Simulation summary

formula, theory, remark, energy of substitutional H above the most favourable H configuration there [eV], energy penalty for interstitial occupancy by H relative to its most stable state there [eV]
H diffusion along the Σ3(112)[1-10] symmetric tilt GB in bcc Nb, r2SCAN meta-GGA, this method missed its lab check, 2.24, 0.00
H diffusion along the Σ9 (114)[1-10] symmetric tilt grain boundary in fcc Ir, DFT (PBEsol), the same calculation in r2SCAN missed its lab check, 1.05, 0.00